We ran HISS on the (110) surface plane of Ta4CoAl (space group P4/mcc) (slab thickness = 8.8 Å) and found that its calculated band gap is 0.00 eV.